First-principles data

At the PET-OMat-S (machine-learned potential) level, the point defect $\mathrm{Ru_{Fe}}$ in hexagonal FePd$_{3}$ [P6$_{3}$/mmc, #194] (site fraction 1/6) shows a substitutional energy of 1.3 eV.
According to PET-MAD-S 1.6 (machine-learned potential), the point defect $\mathrm{Cl_{B}}$ in tetragonal Mg$_{2}$Rh$_{5}$GaB$_{2}$ [P4/mbm, #127] (site fraction 1/8) has a substitutional energy of 3.9 eV.
At the HSE level, Sb substituting for Si (site 1 of 2) in NbMoSi2C4 [P3m1] (1 in 8) (remark: doubtful: the cell isn't fully relaxed) shows a substitutional energy of 2.7 eV.
At the GGA-PBEsol level, the point defect $\mathrm{Ti_{Sc}}$ (next to 1 Co, 4 Rh, 6 Sc and 3 Zn) in rhombohedral Sc$_{4}$Rh$_{2}$CoZn [R-3m, #166] (site fraction 1/16) shows a substitutional energy of 0.3 eV.
According to r²SCAN, Te substituting for S (site 2 of 4) in HgZn2S3 [R3] (1 in 24) has a substitutional energy of 0.8 eV.
At the DFT-LDA level, the point defect $\mathrm{B_{Ge}}$ (site 5 of 5) in trigonal germanium carbide (GeC) [P3m1, #156] (site fraction 1/15) (remark: doubtful: it includes the strain energy of another functional's geometry) shows a substitutional energy of 1.0 eV.
According to DFT-LDA, the point defect $\mathrm{Mn_{Mg}}$ (13-fold site) in tetragonal Mg$_{3}$RhAg$_{2}$ [P4/mmm, #123] (site fraction 1/12) (remark: doubtful: it includes the strain energy of another functional's geometry) has a substitutional energy of 1.4 eV.
According to GGA-PBEsol, the point defect $\mathrm{Sr_{La}}$ in orthorhombic La$_{2}$IrIn$_{8}$ [Cmmm, #65] (site fraction 1/6) has a substitutional energy of 0.8 eV.
At the HSE level, Sb substituting for Te (next to 1 Cd and 3 Zn) in MgCd2ZnTe4 [R3m] (1 in 16) (remark: doubtful: it includes the strain energy of another functional's geometry) shows a substitutional energy of 2.0 eV.
At the r2SCAN+SOC level, the point defect $\mathrm{Cl_{Te}}$ in a sheet of zirconium monotelluride (ZrTe) (site fraction 1/18) (remark: doubtful: it includes the strain energy of another functional's geometry) shows a substitutional energy of 0.1 eV.
At the PET-OMAD-S (machine-learned potential) level, C substituting for B in CaNi4B [P6/mmm] (1 in 6) shows a substitutional energy of 0.8 eV.
At the optB88-vdW level, the point defect $\mathrm{Sn_{Mg}}$ in hexagonal Mg$_{3}$Zr$_{4}$ [P6$_{3}$/m, #176] (site fraction 1/12) (remark: doubtful: it includes the strain energy of another functional's geometry) shows a substitutional energy of -1.0 eV.
According to GGA-PBEsol, the point defect $\mathrm{Zr_{Sn}}$ in chalcopyrite zinc tin diphosphide [I-42d, #122] (site fraction 1/8) has a substitutional energy of -0.6 eV.
According to GGA-PBEsol, the point defect $\mathrm{Bi_{Sn}}$ in cubic La$_{6}$Sn$_{2}$NO [Fm-3m, #225] (site fraction 1/8) has a substitutional energy of 0.0 eV.
At the MACE-MPA-0 (machine-learned potential) level, In substituting for Ge in Sc4GeTe3 [Cmmm] (1 in 4) shows a substitutional energy of 1.6 eV.
According to AM05, the point defect $\mathrm{Ta_{Ca}}$ in tetragonal CaMgLa$_{2}$ [P4/mmm, #123] (site fraction 1/8) (remark: doubtful: it includes the strain energy of another functional's geometry) has a substitutional energy of 2.2 eV.